Calculated properties

CuHg2GaTe4 (I-4), temperature: 300 / r²SCAN+rVV10 / relative weight of four-phonon processes in the scattering of heat-conducting phonons at room temperature from r2SCAN with van der Waals interactions 27 % / thermal-conductivity-weighted median phonon mean free path at room temperature from r2SCAN BTE calculations 96.2 nm